Simulation summary

Within MACE-MPA-0+D3(BJ) (machine-learned potential), Ga2InTeSe2 (space group P3m1, no. 156) is found to have a cell volume per atom of 28 A^3/atom.

BiNa3As6Se12 (space group P-3, no. 147) was studied in DFT-r2SCAN, where its enthalpy of formation equals -0.4 eV per atom.